Computed values

Crystal & Symmetry & Case & Theory & Result \\
\hline
alpha-Al$_{2}$O$_{3}$ & - & Al-site C, charge state +3, slightly distorted from C3 to C1 symmetry & HSE06 at r2SCAN's lattice & mean separation of the defect's carbon atom from 3 neighbouring oxygen atoms 1.292 angstrom \\
quartz (SiO$_{2}$) & P3$_{2}$21, #154 & complex formed by Si-site C and O-site F, defect charge 0, C1 point symmetry & PBEsol at r2SCAN's lattice & mean separation of the defect's carbon atom from 3 neighbouring oxygen atoms 1.364 angstrom; F–Si bond length at the defect 1.585 angstrom \\